Calculated properties

crystal	symmetry	case	theory	remark	result
non-crystalline HfO2 layer over a non-crystalline In3GaZn2O8 underlayer	-	O atom (bonded to 1 H at 0.99 Å, 1 Ga at 2.08 Å, 1 In at 2.27 Å and 1 Hf at 2.33 Å; bonded to the added H; 2.0 Å into the amorphous In3GaZn2O8 from the interface) at N on O's site with added H (charge +3; spin moment 1 μB; 1.8 Å into the amorphous In3GaZn2O8 from the interface) in a stack	PBEsol ΔSCF on HSE06 geometries	atoms' shifts narrowly missed their lab check; one small model of the interface; the mean of any spin-split line; includes a wider rearrangement of the stack; atoms move off their sites; a lower structure may be missing	XPS binding-energy shift of O 1s from the same atom's defect-free value 2.03 eV
β-Ga2O3 (C2/m) with Si on 4.17% of the Ga sites (1.6×10²¹ cm⁻³)	-	periodic array of neutral dopants, site beside 4 O, at the undoped r2SCAN lattice, site symmetry m, no spin-orbit coupling	r2SCAN meta-GGA	not checked against measurements	number of delocalised electrons contributed per dopant 1
oxygen vacancy (V_O) close to the interface between amorphous Al2O3 and amorphous InGa3Zn2O8	-	d = 3.1 Å from interface 2 into a-Al2O3, local coordination 3 × Al	HISS	one site in one model; one charge is only metastable; the same calculation in HSE06 missed its lab check	ε(+1/0) − E_VBM, a-InGa3Zn2O8 4.27 eV
SiF3-H in water	-	prior to attack on the bond marked by the dash	B3LYP-D4/C-PCM	-	length of the Si–H bond to the leaving group 1.453 angstrom
bixbyite In2O3	Ia-3	Ni(In), lattice site of multiplicity 8 and Wyckoff letter a, bonded to 6 O, bond lengths averaging 2.18 Å	DD-RSH-CAM	this method missed its lab check on levels	emission linewidth at 300 K for hole capture by the -1 charge state 0.64 eV
the aqueous cleavage of the Ga-P bond of Ga(OH)2(H2O)-PH2 (a cluster model of GaP) by OH⁻	-	3 further explicit waters, etchant at 1 mol/L, hydrolysis	DLPNO-CCSD(T)/CBS//B3LYP-D4 plus ωB97M-V/SMD solvation	this method missed its lab check; the change with temperature is unreliable; the metal has fewer neighbors than in many solids, so may react far more easily than its film; the metal may hold too few waters; ωB97M-V's barriers on metals are below measured ones	log10 of the pseudo-first-order Eyring rate constant per bond in s⁻¹ at 80 °C and 1 mol/L etchant -1.2
pristine W(110)	-	reaction SiH(NMe2)3 → SiH(NMe2)2* + NMe2* (SiH(NMe2)3 = tris(dimethylamino)silane) at a full inhibitor layer of butanethiol (bound by BuSH → C4H9* + S* + ½ H2; 2.7 per nm²), 1.48 nm² surface unit cell, gas-phase pressure of 10 Pa	transition-state theory on optB88-vdW//r2SCAN+rVV10	not checked against measurements; an unconfirmed saddle; the inhibitors move aside, over an unknown barrier; the product can fall back, so it assumes a further step that takes 1 s; with estimated vibrations	log10(r_net / s⁻¹) per site at 150 °C, competing reactions neglected -21.3; log10(r_net / s⁻¹) per site at 250 °C, competing reactions neglected -20.5; log10(r_net / s⁻¹) per site at 350 °C, competing reactions neglected -20.0
pristine TiN(100)	-	N atom (bonded to 3 C; one of 2 alike) of intact adsorbed 1,3-dimethylimidazol-2-ylidene, coverage 0.86 × 10¹⁴ cm⁻²	r2SCAN on r2SCAN+rVV10 geometries	-	ground-state q_Bader(N) -1.33 e
amorphous In-Ga-Zn oxide (In:Ga:Zn = 3:1:2)	-	Ga atom (bonded to 4 O; 3.95 Å from the defect) at an O vacancy (charge +2; the missing O was bonded to 3 In; nearest metals In at 2.1 Å, In at 2.2 Å, In at 2.6 Å, In at 2.7 Å and Zn at 3.6 Å)	HSE06 on r2SCAN geometries	such values missed their lab check; a learned potential made the glass	gallium-71 quadrupolar coupling C_Q -18.9 MHz
Σ57(227)[1-10] STGB in bcc Mo	-	-	r2SCAN meta-GGA	not checked against measurements; the work of separation may be too high; may not be converged	work of separation per unit area 4.49 J/m^2
gaseous MoMeF3	-	name: trifluoro(methyl)molybdenum	CCSD(T)//ωB97X-D3(BJ)	not checked against measurements	vertical ionization potential 9.16 eV; IE_ad 8.81 eV; vertical first electron affinity 0.25 eV; adiabatic electron affinity (EA_a) 1.38 eV; negative-ion vertical detachment energy 2.39 eV
amorphous HfO2 film surface with an areal OH density of 6.7/nm²	-	reaction O-H* + Zr(NMe2)4 → O-Zr(NMe2)3* + HNMe2 (Zr(NMe2)4 = tetrakis(dimethylamido)zirconium), 1.19 nm² surface unit cell, gas-phase pressure of 10 Pa	transition-state theory on rev-vdW-DF2//r2SCAN+rVV10	not checked against measurements; an upper limit; one patch of a glass that a learned potential made; with estimated vibrations	Ea,des of the gaseous product at 250 °C (Arrhenius) 0.80 eV; log10(k_des/s⁻¹) of the gaseous product at 250 °C 11.5
amorphous InGaZnO4 (cooled at 3 K/ps)	-	Zn atom (bonded to 4 O; 3.59 Å from the defect) at an O vacancy holding two H (charge +2; as one H on metal and a hydroxyl; the missing O was bonded to 3 Ga; nearest metals Ga at 1.6 Å, Ga at 2.1 Å, Ga at 2.7 Å, Ga at 2.9 Å and In at 3.4 Å)	r2SCAN meta-GGA	not checked against measurements; a learned potential made the glass; includes a lasting rearrangement of the glass; without the cell's charged background, about 0.2 eV higher per unit of positive charge; with the core hole its sign may differ	initial-state Zn 1s core-level shift (CLS) from the mean Zn binding energy in the defect-free film -0.16 eV; change in the atom's initial-state Zn 1s binding energy on introducing the defect 0.02 eV
Zr(NMe2)4 adsorbed on bare NiAl(110)	-	molecular adsorption, coverage 1.08 nm⁻²	r2SCAN+rVV10	-	Bader net charge on the adsorbed molecule or its fragments -0.50 e; Φ(with adsorbate) − Φ(without adsorbate) -1.50 eV
amorphous SiO2 film surface with an areal OH density of 4.1/nm²	-	reaction O-H* + HfCp2Cl2 → O-Hf(C5H5)2Cl* + HCl (HfCp2Cl2 = dichlorobis(cyclopentadienyl)hafnium) at a full inhibitor layer of (dimethylamino)trimethylsilane (bound by SiMe3(NMe2) + H* → SiC3H9* + C2H7N; 2.8 per nm²), less one molecule per cell,, 1.45 nm² surface unit cell, gas-phase pressure of 10 Pa	transition-state theory on rev-vdW-DF2//r2SCAN+rVV10	not checked against measurements; one patch of a glass that a learned potential made; the slab has a lower form; with estimated vibrations	Arrhenius activation energy Ea with the adsorbed state as initial state, T = 250 °C 1.43 eV; log10 k_fwd (k_fwd in s⁻¹, adsorbed reactant) at 250 °C -2.1; log10 of the rate constant of the reverse reaction in s⁻¹ at 250 °C 12.1; lg of the reactive collision probability at the surface at 250 °C -13.5
H3PO4-mediated Si–N bond scission in the SiCN model cluster Si(OH)3-NHCH3 in water	-	associative pathway, 3 additional explicit waters, etchant concentration 1 mol/L	r2SCAN-D4/SMD//B3LYP-D4	this method missed its lab check; ωB97M-V's Si-N barriers are far below those from measured etch rates	ΔG‡ at 25 °C (maximum rise in G from the reactants or any prior minimum) 28.0 kJ mol⁻¹; log10 of the pseudo-first-order Eyring rate constant per bond in s⁻¹ at 25 °C and 1 mol/L etchant 7.9